Simulation summary

formula, case, functional, remark, binding energy Eb of the carbon 1s level with respect to the vacuum level of the surface without adsorbates (calibrated to one measured line) [eV]
monoclinic HfO2 (-111) surface after fluorination (18.3 × 10¹⁴ F atoms/cm²), "C atom (bonded to 3 H and N; one of 3 alike) of intact adsorbed NMe3, at a coverage of 0.76/nm²", HSE06 ΔSCF on r²SCAN+rVV10 geometries, "its lab check passed, but had no case like this; the surface is metastable, as it has a lower form; a bond of the surface opens", 292.12